Simulation summary

Nb₃S₄Se₄V, nanosheet; PBE; calculated band gap: 0.0 eV